Calculated properties

low-density a-InGaZnO4 model with ρ = 5.53 g·cm⁻³, O atom (bonded to 3 Ga; 2.50 Å from the defect) at an O vacancy holding one H (charge +1; as H on metal; the missing O was bonded to 3 Ga and 1 Zn; nearest metals Ga at 2.1 Å, Zn at 2.2 Å, Ga at 2.4 Å, Ga at 2.5 Å and Ga at 3.1 Å)
functional: LAK on r2SCAN geometries
remark: such values missed their lab check; a learned potential made the glass; the structure isn't a minimum in HSE06
NQCC C_Q for ¹⁷O: 5.12 MHz

Cl at the Σ5(001) twist GB in fcc Rh, solute in place of Rh, solute density per area 2.77 nm⁻²
functional: PBEsol + Landauer transport
remark: the same calculation in r2SCAN missed its lab check on pure metals' clean boundaries; may not be converged
ΔγGB (specific resistance change from the clean GB): 0.116 fΩ m²
AR: 0.537 fΩ m²
electron reflection coefficient R (mean): 55.9 %
Landauer conductance per unit area: 1.041 ×10¹⁵ S/m²

rock salt-type AlN:Ca,V (16.7% Ca, 8.33% V, relative to all cations), fully relaxed, single Al36Ca8V4N48 SQS
functional: HSE06 on r2SCAN+rVV10 geometries
remark: the same calculation in r2SCAN+rVV10 missed its lab check
total energy relative to the wurtzite structure: 300.4 meV per formula unit

OH-terminated α-Al2O3(0001) with a bridging-OH coverage of 15.3 per nm², reaction O-H* + (O)2AlMe* → (O)3Al* + CH4 (later ligand exchange; following O-H* + AlMe3 → O-AlMe2* + CH4 and then O-H* + O-AlMe2* → (O)2AlMe* + CH4; the grafted Al is bonded to one Al, two O and one OH of the surface), 1.37 nm² slab cell
functional: r2SCAN+rVV10
remark: not checked against measurements
energy of reaction to the separated products: 1.78 eV
reaction energy including product desorption, at the best site found: 1.40 eV